Within r²SCAN+rVV10, isolated Ca atom on defective free-standing ML 1H-MoS2 (one V_S, upper S sublayer) (at the first-order saddle point of the penetration path) (remark: an electronic state is unsure) is found to have a sheet deformation energy of 7.99 eV. Within transition-state theory on r²SCAN+rVV10, the reaction SiHCl3(g) → SiHCl2* + Cl* (dissociative adsorption; the two halves go to the two atoms of one dimer) at whichever two nearby dimer atoms give the lowest path (bare Si and bare Si) on 2×1-reconstructed clean Si(001) surface at +1.5% biaxial in-plane strain (2.44 nm² supercell) (remark: this method missed its lab check on barriers; a barrierless path may exist) is found to have a log10 k_ads→TS (k in s⁻¹) at 800 °C of 11.3 and a log10 k_ads→TS (k in s⁻¹) at 1000 °C of 11.3. the gas-phase reaction BCl3 → BCl2 + Cl was studied in r²SCAN+rVV10//PBE0-D3(BJ) (remark: not checked against measurements), where its reaction enthalpy at 298 K equals 482.1 kJ/mol. Within RPBE on r²SCAN+rVV10 geometries, 1T-PtS2 monolayer, free-standing, with one top-side S point vacancy and one Li atom (remark: the same calculation in r2SCAN+rVV10 missed its lab check) is found to have a binding energy at the most stable site, relative to the free atom (positive = bound) of 2.51 eV, a ΔETS for atom permeation, referenced to the gas-phase atom of -0.49 eV, a ΔE_min (ref. adatom on pristine sheet) of -0.67 eV and a transition-state energy for passing through the sheet, relative to an adatom on the pristine sheet of 1.35 eV. Within r²SCAN ΔSCF on r²SCAN+rVV10 geometries, a surface Mo atom (bonded to 10 Mo, and to Ga of the adsorbate; 0.1 Å above the adsorbate-free surface's top heavy atom; one of 3 alike) beside reacted GaCl3 (split into Ga (on Mo) and 3 × Cl (on Mo)) on clean Mo(110) (adsorbed at an areal density of 0.89/nm²) (remark: its lab check passed, but had no case like this; other products may be lower) is found to have a Mo 3d5/2 core-level binding energy relative to EF (calibrated against one experimental peak) of 227.71 eV, a molybdenum 3d5/2 core-electron binding energy shift (ΔCEBE) from the same level in the substrate of -0.18 eV, a Mo 3d5/2 initial-state shift vs. the substrate line of -0.05 eV and a core-hole screening contribution to the Mo 3d5/2 BE shift relative to the substrate signal of -0.13 eV. WBr3 on tetragonal WSi2(112) with Si termination was studied in optB88-vdW//rev-vdW-DF2 (remark: the same calculation in rev-vdW-DF2 missed its lab check), where its binding energy to the surface (negative if bound) equals -5.46 eV and its energy of formation from W(s), HBr(g) and H2(g) equals -3.94 eV. an ordinary Si–Si bond in the vicinity of the interface of nitrided SiO2 with (001) silicon (1.2 Å into the Si from interface 1, total charge 0, reaction: Si-Si + H2S → Si-SH + H-Si) was studied in RPBE (remark: one path at one site in one model; not checked against measurements), where its energy barrier from the initial state to the transition state equals 2.25 eV, its backward barrier equals 0.96 eV and its reaction energy equals 1.29 eV. Within harmonic transition-state theory on r²SCAN+rVV10//rev-vdW-DF2, the surface reaction SiF3CH3_ads → CH3_ads + SiF3_ads over Ru(0001) (remark: the same calculation in rev-vdW-DF2 missed its lab check on barriers) is found to have a log10 of the forward rate coefficient in s⁻¹ at 200 °C of 5.5, a log10 of the forward rate coefficient in s⁻¹ at 300 °C of 6.4, a log10 of the forward rate coefficient in s⁻¹ at 400 °C of 7.1, a log10(k_rev/s⁻¹) at 300 °C, per site at unit coverages of -2.0 and a log10 of the reaction probability per gas-surface collision at 300 °C of -5.3. orthorhombic Pca2_1 HfO2 doped with Sn on 3.12% of the cation sites, with uncompensated vacancies on 1.56% of the O sites (zero pressure, single Hf31SnO63 SQS realization, uniform (no nucleation or domain walls) switching through the tetragonal phase) was studied in LDA (remark: not checked against measurements), where its ferroelectric switching energy barrier equals 70.5 meV per formula unit, its end-point energy difference of the switching path (final minus initial) at fixed dopant arrangement equals 29.5 meV per formula unit and its spontaneous polarization Ps (half the switched charge along c) equals 52.6 μC/cm2. Within transition-state theory on HSE06-D3(BJ)//r²SCAN+rVV10, the reaction HfI4 → HfI3* + I* on amorphous TiO2 with 4.1 OH per 100 Å² of surface (in-plane cell area 1.46 nm², pressure of the gas 10 Pa) (remark: r2SCAN+rVV10 missed its lab check on sticking probabilities; one patch of a glass that a learned potential made; with estimated vibrations) is found to have a log10 of the surface reaction rate constant relative to the adsorbed state, k in s⁻¹, T = 250 °C of 2.8. Within G₀W₀@r²SCAN + r²SCAN+rVV10 relaxation energies, a substitutional Y impurity at the W site (YW) in 2H-WS2 (space group P63/mmc) (remark: less sure for a partly filled d or f shell; the carriers may be the host's own; not converged with the cell's size; not checked against measurements) is found to have a (2-/1-) charge transition level above the VBM of 0.97 eV. the reaction Cu(CF3C(O)CC(CF3)O)(vtms)* → Cu(vtms)* + CF3C(O)CC(CF3)O* on Cu(111) (vtms: vinyltrimethylsilane, SiC5H12) was studied in rev-vdW-DF2 (remark: this method puts whole depositions too far uphill), where its reaction energy with each species adsorbed separately equals 0.21 eV. The etch step (*O)2HfF2 + HF(g) → (*O)HfF3 + *OH (HF breaking the Hf-O back bond; once the site has reacted with 1 HF; Hf in place of the reacting Si atom; the site also has a dative bond to *OH) on OH-terminated SiO2(101) (α-cristobalite, single silanols, 4.9 OH nm⁻²) (cell area 1.63 nm²) was studied in r²SCAN+rVV10 (remark: the saddle covers only part of the step; charges from the smooth valence density), where its total QTAIM charge of the gas-derived atoms at the transition state equals -0.05 e. gaseous AlHCl⁺ (singlet, cation of: chlorohydridoaluminium) was studied in ωB97X-D3(BJ), where its vibrational wavenumber in the harmonic approximation (mode 1 out of 4, lowest first) equals 402 cm-1, its vibrational wavenumber in the harmonic approximation (mode 2 out of 4, lowest first) equals 402 cm-1, its vibrational wavenumber in the harmonic approximation (mode 3 out of 4, lowest first) equals 652 cm-1 and its vibrational wavenumber in the harmonic approximation (mode 4 out of 4, lowest first) equals 2115 cm-1. Within PBEsol ΔSCF on r²SCAN+rVV10 geometries, an F atom (bonded to W, and to Si of the surface; F-W 2.25 Å, F-surface Si 1.68 Å) of intact adsorbed WF6 on clean NiSi(010) surface (indexed in Pnma with b as the shortest axis) (adsorbed at an areal density of 0.89/nm²) (remark: not checked against measurements; the thin slab distorts; the surface is metastable, as it has a lower form; partly dissociated, with a bond stretched by over 18%; at best metastable, as a reacted form is lower) is found to have a ΔBE(F 1s) vs. F bonded to W in WF6(g) (adsorbate-free surface work function Φ added) of -2.58 eV. The reaction N-H* + HfCl4 → N-HfCl3* + HCl at a full inhibitor layer of butanoic acid (bound by nPrCOOH + NH2* → C4H7O2* + NH3; 4.3 per nm²), less one molecule per cell, on amorphous Si3N4 with surface densities of 4.3 NH2 and 4.3 NH per nm² (in-plane cell area 1.16 nm², pressure of the gas 10 Pa) was studied in transition-state theory on r²SCAN+rVV10 (remark: not checked against measurements; its edge-sharing tetrahedra may be unusually reactive; one patch of a glass that a learned potential made; the slab has a lower form; with estimated vibrations), where its Arrhenius activation energy at 250 °C, relative to the adsorbed state equals 1.63 eV, its log10 A (s⁻¹), reaction from the adsorbed state, 250 °C equals 13.1, its log10 of the surface reaction rate constant relative to the adsorbed state, k in s⁻¹, T = 250 °C equals -2.6, its log10(k_rev/s⁻¹) at 250 °C equals 8.0 and its log10 of the fraction of impinging molecules that react at 250 °C equals -5.7. Within r²SCAN ΔSCF on r²SCAN+rVV10 geometries, a C atom (bonded to 3 H and S) of intact adsorbed MeSH on clean Co(0001) (adsorbed at an areal density of 1.19/nm²) (remark: its lab check passed, but had no case like this; at best metastable, as a reacted form is lower) is found to have a C 1s core-level binding energy relative to EF (calibrated against one experimental peak) of 285.08 eV. Within LDA on rescaled PBEsol geometries, the (332) surface plane of Al3Sc (L12 structure, unreconstructed, vicinal to (111), lowest-energy edge termination in PBEsol at midway chemical potentials, whose least coordinated atom is Al with 7 neighbours, with 0.33 fewer Sc atoms per period than the crystal and its terraces would have) (remark: not checked against measurements) is found to have an E_vac − EF of 4.36 eV. Within r²SCAN with a full core hole, an O atom (neighbours Ga at 2.07 Å (which has 5 O), In at 2.09 Å (5 O), In at 2.13 Å (6 O), Zn at 2.27 Å (5 O)) in a-InGaZnO4 (no defects, quench no. 7, restructured to lower energy, spectral broadening 1 eV, energy calibration based on the experimental peak position of ZnO) (remark: such values missed their lab check; a learned potential made the glass) is found to have an O K-edge absorption threshold (taken at a cross-section of 0.25 Mb) of 531.25 eV, a centroid energy of the O K-edge absorption spectrum between 528 and 548 eV of 538.30 eV, an energy of the 1st of 2 peaks in the oxygen K-edge X-ray absorption spectrum of 533.0 eV and an O K-edge NEXAFS peak energy (2nd peak out of 2) of 538.9 eV. the reaction CH3CHCH* → CH3CCH* + H* on Ni-terminated δ-Ni2Si(100) (axes b < a < c) was studied in harmonic transition-state theory on r²SCAN+rVV10//rev-vdW-DF2 (remark: the same calculation in rev-vdW-DF2 missed its lab check on barriers), where its log10 of the forward rate coefficient in s⁻¹ at 200 °C equals 3.5, its log10 of the forward rate coefficient in s⁻¹ at 300 °C equals 5.2, its log10 of the forward rate coefficient in s⁻¹ at 400 °C equals 6.4 and its log10(k_rev/s⁻¹) at 300 °C, per site at unit coverages equals 6.8. calcium-doped ZrO2 in the polar Pca2_1 phase, Ca on 3.12% of cation sites with compensating V_O on 1.56% of O sites ((001) layer strained biaxially by 0%, random alloy modelled by a single Zr31CaO63 SQS, no domain walls, long axis as 1 and polarization direction as 3, fluorite taken as the nonpolar reference) was studied in PBEsol (remark: not checked against measurements), where its e33 equals -1.38 C/m2, its e31 equals -1.24 C/m2, its e32 equals -1.73 C/m2, its e15 equals -0.21 C/m2 and its e24 equals 0.73 C/m2. Within r²SCAN+rVV10//rev-vdW-DF2, N2H4(a) → NH2NH(a) + H(a) on the Ir(211) facet (remark: not checked against measurements) is found to have a reaction energy with each species adsorbed separately of -0.63 eV. Within rev-vdW-DF2, CH3C(CH2)OH adsorbed on Rh(211) is found to have a nearest surface Rh distance from adsorbate C of 2.14 Å, a nearest surface Rh distance from adsorbate O of 2.29 Å, a length of the longest C-C bond within the adsorbed species of 1.50 Å and an intramolecular C–O bond length of the adsorbed species of 1.43 Å. an antiparallel bilayer of SnS2 on GaSe sliding from AbbA BaC to AbbA CbA stacking (stacking sequence read from the bottom up, capital letters denote anions, lattice-matched by strain) was studied in LDA (remark: not checked against measurements), where its peak interlayer shear stress (out of AbbA CbA stacking) equals 414 MPa. A substitutional Si impurity at the Hf site (SiHf) in monoclinic HfO2 (μ_tot(q = 0) = 0 μB, μ_tot(q = -1) = 1 μB, q = 0 in a metastable atomic configuration) was studied in DD-r²SCAN (remark: one vibration describes it poorly; the carrier changes its orbital on the way; from an extrapolated curve; such barriers missed their lab check, and real ones can be far lower), where its ΔEb for electron capture, q = 0 (classical, from potential energy curves along the configuration coordinate) equals 0.30 eV and its Marcus barrier height for electron trapping at the defect with charge 0 equals 0.09 eV. rock salt TiC (orientation-averaged, single crystal, diffuse surface scattering (p = 0)) was studied in RPBE + a Boltzmann size-effect model (remark: not checked against measurements; its bulk resistivity comes from a calculation that missed its lab check), where its electrical resistivity at T = 295 K for a square cross-section interconnect line with 5 nm width equals 61.1 uOhm cm, its electrical resistivity at T = 295 K for a square cross-section interconnect line with 10 nm width equals 37.5 uOhm cm, its electrical resistivity at T = 295 K for a square cross-section interconnect line with 20 nm width equals 25.4 uOhm cm and its electrical resistivity at T = 295 K for a square cross-section interconnect line with 50 nm width equals 18.1 uOhm cm. interstitial hydrogen near the interface between amorphous HfO2 and the underlying amorphous InGa3Zn2O8 (distance to interface 2 = 3.4 Å, in a-HfO2, CN(O) = 1 at q = +1, CN(Hf) = 2 at q = -1) was studied in HSE06 (remark: one site in one model; one charge is only metastable; this method missed its lab check; includes rebonding), where its charge transition level above the a-InGa3Zn2O8 VBM for 0 → +1, at the fixed geometry of the initial charge state equals 0.80 eV, its reorganization energy in the final charge state, q = 0 → +1 equals 4.47 eV and its ΔQ (+1/0) equals 4.8 amu^½ Å. An In atom (bonded to 6 O; 3.62 Å from the defect) at interstitial H (charge +1; as a hydroxyl; nearest metals In at 2.6 Å, In at 2.6 Å, In at 2.6 Å, In at 3.1 Å and In at 3.5 Å) in a-In2O3 was studied in LAK on r²SCAN geometries (remark: such values missed their lab check, which had only other elements; a learned potential made the glass), where its C_Q(¹¹⁵In) equals -128 MHz. a two-atom system of uncharged Cs and Pb in free space (unrestricted formalism, lowest electronic state obtained) was studied in scalar-relativistic ωB97M-V (remark: unlike r2SCAN's), where its net unpaired electron count at an internuclear distance of 0.9 Å equals 3 and its net unpaired electron count at an internuclear distance of 2.6 Å equals 1. Within r²SCAN, tin at the coincidence-lattice interface of copper (111) with the nitrogen-terminated (0001) face of WC-type TaN (Cu replaced by a solute atom 2.9 Å from the interface, coverage one solute per 0.66 nm², 4 and 3 surface cells matched, relative rotation 30°, TaN strained -0.6% and -0.6%) (remark: not checked against measurements; an idealized interface, with no sites tried inside the TaN) is found to have a segregation energy ΔE_seg from a bulk Cu substitutional site (negative if bound) of 0.11 eV. lanthanum-doped Hf0.75Zr0.25O2 in the polar Pca2_1 phase, La on 6.25% of cation sites with compensating V_O on 1.56% of O sites (cell and ions relaxed to zero stress, single Hf23Zr7La2O63 SQS cell) was studied in PBEsol (remark: not checked against measurements), where its ⟨ε∞⟩ equals 5.19. Within LAK ΔSCF on r²SCAN geometries, an In atom (with a share of the trapped electrons; neighbours O at 2.14, 2.28 and 2.50 Å; nearest metal Zn at 2.94 Å; 2.51 Å from the defect) at an O vacancy holding one H (charge -1; as H on metal; the missing O was bonded to 1 In, 1 Ga and 1 Zn; nearest metals Ga at 1.8 Å, Zn at 2.0 Å, In at 2.5 Å, Zn at 3.0 Å and Zn at 3.3 Å) in amorphous In-Ga-Zn-O (In:Ga:Zn = 2:1:2) (remark: not checked against measurements; a learned potential made the glass; it may ionize in a larger cell; metals trap two of the electrons, and in HSE06 such forms are almost never as stable as charge +1; includes a lasting rearrangement of the glass; without the cell's charged background, about 0.2 eV higher per unit of positive charge) is found to have a XPS chemical shift ΔEb of the In 3d level relative to its mean in the defect-free film of -0.60 eV.